## orthorhombic C4 Cu1 N3 (Fdd2)
r2SCAN meta-GGA results
electronic dielectric constant: 2.84
wavenumber of the lowest optical phonon at the Γ point: 11 cm^-1
maximum zone-center phonon frequency with LO-TO splitting: 2308 cm^-1